Computed values

crystal & symmetry & case & functional & remark & result \\
\hline
InGaZnO4 & - & recoiling O atom, layered, Ga/Zn-ordered structure, axes b < a < c, bonded to 3 In and 1 Zn, 182-atom cell at 0 K, kicked along [-0.12 -1 0.98], 48° from pointing at a bonded neighbour, on a line that passes 0.6 Å from the Ga atom 4.5 Å ahead, one trajectory after a recoil of 15.7 eV & r²SCAN molecular dynamics & may be off, as a trajectory didn't conserve energy well & potential energy relative to the perfect crystal at 314.39 fs 9.11 eV; potential energy relative to the perfect crystal at 468.13 fs 8.52 eV \\
hexagonal La$_2$O$_3$ & P-3m1, no. 164 & complex of a fluorine dopant on an oxygen site and a germanium dopant on a lanthanum site, charge +2, on the O site with 6 La at 2.73 Å, atom: F with 5 La at 2.54 to 2.88 Å and 6 O at 2.94 to 3.22 Å, part of the defect & r²SCAN ΔSCF & such values missed their lab check, which had only other elements & F 1s core-level binding energy shift relative to substitutional F on the O site in charge state +1 -0.29 eV; initial-state contribution to the F 1s core-level shift relative to substitutional F on the O site in charge state +1 -0.33 eV; final-state contribution to the F 1s core-level shift relative to F on the O site in charge state +1 0.04 eV \\
gaseous RhH(PF3) & - & name: hydrido(trifluorophosphine)rhodium & binary-encounter-Bethe (BEB) theory on G0W0 levels//ωB97X-D3(BJ) & not checked against measurements & electron-impact total ionization cross section (TICS) at 50 eV 12.4 Å²; electron-impact total ionization cross section (TICS) at 70 eV 13.5 Å²; electron-impact total ionization cross section (TICS) at 100 eV 13.7 Å²; electron-impact total ionization cross section (TICS) at 200 eV 11.7 Å²; electron-impact total ionization cross section (TICS) at 500 eV 7.32 Å²; electron-impact total ionization cross section (TICS) at 1000 eV 4.56 Å² \\
HCOOH(ads) → HCOO(ads) + H(ads) on Me-amd-precovered (3.1 nm⁻²) Ru(0001) & - & 1.59 nm² cell, Me-amd: N,N'-dimethylacetamidinate & optB88-vdW//rev-vdW-DF2 & the same calculation in rev-vdW-DF2 missed its lab check on clean surfaces' barriers; any barrier to entering the layer is left out & E$_{TS}$ − E(gas-phase reactant) -0.43 eV \\
α-cristobalite SiO2(101) with 4.9 single silanols per nm² & - & band of the rock of CH3 bonded to C (mixed with the skeletal bend at CH bonded to two C and O; the 5th highest in wavenumber of 5 such; 2 modes per cell) at the reacting site after the step O-H* + Hf(OiPr)4 → O-Hf(OiPr)3* + iPrOH, 1.6 nm² cell & PBEsol & such values missed their lab check in r2SCAN+rVV10; another conformer than in r2SCAN+rVV10; the product may have lower forms; less sure, as it couples to atoms that were held & intensity-weighted band center in the harmonic approximation 396 cm-1 \\
bare α-Al$_2$O$_3$ (0001) substrate & - & intact adsorbed C2H2, adsorbate coverage of 0.73 per nm² & r²SCAN on r²SCAN+rVV10 geometries & - & ΔE$_{vac}$ relative to the adsorbate-free surface 0.26 eV \\
perovskite SrZrO3 with 1 Y for Zr and 1 Nb for Zr in 8 formula units & - & lowest arrangement found, stress-free, space group P-1, pseudocubic axes a ≤ b ≤ c, single domain at 0 K and fixed strain & r²SCAN+rVV10 with PBEsol's Born charges and ε∞ & not checked against measurements & relative permittivity ε$_r$ in the a direction from the D–E chord between ±1 MV/cm 56.6; dielectric polarisation induced along a by a 1 MV cm⁻¹ field 4.93 μC cm⁻²; energy storage density (ESD) for a field of 1 MV/cm parallel to a 2.36 J/cm³ \\
bare (111)-oriented aluminum surface & - & ordered monolayer of the carboxylic acid C12H22O2 (R-COOH → RCOO* + ½ H2, R = undec-10-enyl), packing density 4.84 molecules/nm², 1 per supercell & r²SCAN+rVV10 on rev-vdW-DF2 geometries & not checked against measurements; a thicker slab binds a little more weakly & monolayer formation energy per molecule from the uncoated substrate and the vapor (negative values favorable) -2.61 eV \\
H elimination from adsorbed cyclo[CH(CH$_2$CH$_3$)CH$_2$CH$_2$CH$_2$CH$_2$] to adsorbed cyclo[C(CH$_2$CH$_3$)CH$_2$CH$_2$CH$_2$CH$_2$] plus adsorbed H on the Al-terminated Ni$_2$Al$_3$(10-11) surface & - & - & harmonic transition-state theory on r²SCAN+rVV10//rev-vdW-DF2 & the same calculation in rev-vdW-DF2 missed its lab check on barriers & log10 of the forward rate coefficient in s⁻¹ at 200 °C -3.0; log10 of the forward rate coefficient in s⁻¹ at 300 °C -0.3; log10 of the forward rate coefficient in s⁻¹ at 400 °C 1.6; common logarithm of the rate constant of the back reaction in s⁻¹ per site, at 300 °C and unit coverages -3.0; log₁₀ of the surface reaction probability per collision from the gas phase at 300 °C -12.1 \\
amorphous Ga-Zn oxide (Ga:Zn = 1:5) & - & Zn atom (bonded to 4 O at 1.91 to 2.08 Å), defect-free, quenched sample 7 & LAK on r²SCAN geometries & such values missed their lab check; a learned potential made the glass & ⁶⁷Zn quadrupolar coupling constant C_Q -24.8 MHz \\
Ir & Fm-3m, no. 225 & atomic O adsorbate on the (111)-oriented surface, fcc-site O* at the step with 2 Ir(terrace) and 1 Ir(step foot) as bonded neighbors, 1 O* per 8.1 Å of close-packed B step (triangular microfacet), unreconstructed vicinal (332), 12.5 Å terraces & PBEsol & - & height h above the ideal (unrelaxed) step edge -0.89 Å; lateral distance from the unrelaxed step edge (positive towards the lower terrace) 2.50 Å; shortest O-Ir interatomic distance 2.04 Å \\
orthorhombic antipolar Hf$_{0.5}$Zr$_{0.5}$O$_2$ (space group No. 61, Pbca) containing barium on 3.12% of its cation sites and charge-balancing oxygen vacancies on 1.56% of its O sites & - & ε$_{xx}$ = ε$_{yy}$ = +1% referred to the polar phase's (111) plane, this phase's own lowest-energy orientation, one SQS realization, Zr$_{16}$Hf$_{15}$BaO$_{63}$ & PBEsol & not checked against measurements & energy relative to the polar orthorhombic Pca2_1 film -8.5 meV per formula unit \\